formula  case  theory  TS energy vs. gas-phase reactant [eV]  coverage-induced shift of the transition-state energy from its clean-surface value, both relative to the gas phase [eV]
SiH2Cl2* → SiHCl2* + H* on Si-terminated NiSi2(111) with 15.6 Si/nm² preadsorbed  1.15 nm² cell  RPBE//rev-vdW-DF2  1.16  0.38